Simulation summary

DFT-PBE run on CoTa2 (space group Fm-3m) finished: density of states within about 0.4 eV of the Fermi level = 1.181 states/eV per atom, spin polarisation near the Fermi level = 9.91 %, largest spin moment on one atom = 0.449 μB